First-principles data

Within r²SCAN, niobium oxynitride (NbON) in P21/m is found to have a mean Bader charge (Nb) of 2.66 e, a mean Bader charge (O) of -1.19 e and a mean Bader charge (N) of -1.48 e. Within r²SCAN, Co4Ir5 in I4/mmm is found to have a mean Bader charge (Co) of 0.38 e and a mean Bader charge (Ir) of -0.30 e. Within r²SCAN, Na2PbUO6 in R3 is found to have a mean Bader charge (Na) of 0.89 e, a mean Bader charge (Pb) of 2.18 e, a mean Bader charge (U) of 3.00 e and a mean Bader charge (O) of -1.16 e. Within r²SCAN, TiCuAl2 in P4/mmm is found to have a mean Bader charge (Ti) of 0.73 e, a mean Bader charge (Cu) of -1.46 e and a mean Bader charge (Al) of 0.37 e. Within r²SCAN, Sr2MgMoO6 in P21/c is found to have a mean Bader charge (Sr) of 1.64 e, a mean Bader charge (Mg) of 1.76 e, a mean Bader charge (Mo) of 2.87 e and a mean Bader charge (O) of -1.32 e. Cs2RbYBr6 in P21/c was studied in r2SCAN+rVV10, where its mean Bader charge (Cs) equals 0.86 e, its mean Bader charge (Rb) equals 0.84 e, its mean Bader charge (Y) equals 2.10 e and its mean Bader charge (Br) equals -0.78 e. Ag4BeCl6 in Cc was studied in r2SCAN+rVV10, where its mean Bader charge (Ag) equals 0.58 e, its mean Bader charge (Be) equals 1.72 e and its mean Bader charge (Cl) equals -0.67 e. Ca2Rh3CuGe4 in P-4m2 was studied in r²SCAN, where its mean Bader charge (Ca) equals 1.43 e, its mean Bader charge (Rh) equals -0.89 e, its mean Bader charge (Cu) equals -0.10 e and its mean Bader charge (Ge) equals -0.02 e.